Q: What does DFT-r2SCAN give for the Rb3As(10-10) surface [P63/mmc, no. 194]?
A: The r²SCAN ΔE_ads(H) is -0.15 eV.

Task: estimate the DFT-r2SCAN result for the ScCoNiSn(1 1 0) surface [F-43m, no. 216].
Answer: r²SCAN ΔE_ads(H) -1.014 eV, E_ads of CO (r2SCAN) -2.17 eV and r2SCAN adsorption energy of H relative to that of CO 1.15 eV

Task: estimate the DFT-r2SCAN result for the MgTiGa2(0 0 1) surface [P4/mmm, no. 123] (slab: large).
Answer: r²SCAN ΔE_ads(H) -0.34 eV, E_ads of OH (r2SCAN) -1.902 eV and r2SCAN adsorption energy of H relative to that of OH 1.57 eV

Q: What does DFT-r2SCAN give for the HfFeAl(1 0 0) surface [Amm2, no. 38]?
A: The r²SCAN ΔE_ads(H) is -0.52 eV, the r²SCAN ΔE_ads(N) is -1.92 eV and the hydrogen adsorption energy minus nitrogen adsorption energy with the r2SCAN meta-GGA functional is 1.402 eV.

Task: estimate the DFT-r2SCAN result for Pt3B2 [R-3c, no. 167].
Answer: r²SCAN ΔE_ads(H) -0.48 eV, r²SCAN ΔE_ads(S) -1.311 eV and hydrogen adsorption energy minus sulfur adsorption energy with the r2SCAN meta-GGA functional 0.84 eV

Q: What does DFT-r2SCAN give for the ZrGe(1 0 1) surface [Pnma, no. 62] (slab: large)?
A: The r²SCAN ΔE_ads(H) is -1.03 eV.

Q: What does DFT-r2SCAN give for the CrNb4S8(0001) surface [P63/mmc, no. 194]?
A: The r²SCAN ΔE_ads(H) is 0.21 eV, the E_ads of OH (r2SCAN) is -0.671 eV and the r2SCAN adsorption energy of H relative to that of OH is 0.88 eV.

Task: estimate the DFT-r2SCAN result for the (0001) surface of Ba3NiIr2O9 [P63/mmc].
Answer: r²SCAN ΔE_ads(H) -1.339 eV

Task: estimate the DFT-r2SCAN result for the TaMoN(0 0 1) surface [P4/nmm, no. 129].
Answer: r²SCAN ΔE_ads(H) -0.41 eV

Task: estimate the DFT-r2SCAN result for the Ni5Pt4(3 0 1) surface [I4/mmm, no. 139].
Answer: r²SCAN ΔE_ads(H) -0.554 eV, E_ads of CO (r2SCAN) -1.90 eV and r2SCAN adsorption energy of H relative to that of CO 1.35 eV

Task: estimate the DFT-r2SCAN result for the arsenopyrite-type RhSb2(1 0 0) surface (slab: large).
Answer: r²SCAN ΔE_ads(H) -0.15 eV, E_ads of CO (r2SCAN) -1.497 eV and r2SCAN adsorption energy of H relative to that of CO 1.35 eV

Task: estimate the DFT-r2SCAN result for the V2Cu3Sb4(11-20) surface [P63/mmc, no. 194].
Answer: r²SCAN ΔE_ads(H) -0.278 eV